DFT results

At the PET-OMAD-S (machine-learned potential) level, MgAg2GeTe4 (Ama2) shows a bulk elastic modulus of 42 GPa.

According to r2SCAN, Ta3MnFe2 (No. 123) has a bulk elastic modulus of 222 GPa.

At the PET-OMat-S (machine-learned potential) level, Fe2Pt2CoNi2 (No. 12) shows a bulk elastic modulus of 159 GPa.

According to MACE-MPA-0 (machine-learned potential), W2Ni2AgAu (Imma) has a bulk elastic modulus of 177 GPa.